Simulation summary

r2SCAN predicts that I at a vacancy trap on the Al sublattice of Al-Sc compound Al3Sc [Pm-3m] (I coordinated by 4 Sc and 8 Al) has a partial charge on iodine from Bader analysis of -1.12 e and an I Bader volume of 28.5 Å3.